Computed values

r2SCAN+rVV10 predicts that the short-circuited CoSi2/o-Hf0.5Zr0.5O2/CoSi2 heterostructure (polar Pca2_1 phase, Si-terminated electrodes, all layers (001)-oriented) (8 cation planes thick, ordered alloy, fluorite-type CoSi2 strained to fit the film, abrupt single-domain model, polarization counted from cubic fluorite, with 1 O added for each outermost cation at its top interface) (remark: not checked against measurements; the electrode is strained by up to 5.1%; an electrode reconstructed) has a change in mean electron barrier of both interfaces on polarization reversal (Pup − P_down) of -0.14 eV, a ΔE (Pup state minus P_down state) of -0.11 J m⁻² and a top-electrode voltage at which both polarization states are equally stable (to first order) of 0.10 V.
r2SCAN+rVV10 gives a shorted capacitor of polar (Pca21) HfO2 (001) between Mo(110) electrodes (8 cation planes thick, bcc Mo strained to fit the film, abrupt single-domain model, polarization counted from cubic fluorite, with 1 O removed for each outermost cation at its top interface) (remark: not checked against measurements) a change in mean electron barrier of both interfaces on polarization reversal (Pup − P_down) of -0.86 eV and a top-electrode voltage at which both polarization states are equally stable (to first order) of -0.44 V.